First-principles data

the gas-phase dissociative ionization e⁻ + SnCl(NH2)3 → Sn(NH2)3 + Cl⁺ + 2 e⁻ was studied in B2GP-PLYP-D3(BJ)//ωB97X-D3(BJ) (remark: not checked against measurements), where its thermodynamic energy threshold E_thr at 0 K equals 16.76 eV. Within ωB97M-V//ωB97X-D3(BJ), the gas-phase dissociative electron attachment e⁻ + TiCpMe2 → TiMe2⁻ + Cp (remark: not checked against measurements; spin-contaminated) is found to have a thermodynamic energy threshold E_thr at 0 K of 3.58 eV.